compound	space group	functional	remark	ω_max(Γ) [1/cm]
orthorhombic PbCdSSe	Pmm2	PBEsol	without LO-TO splitting	234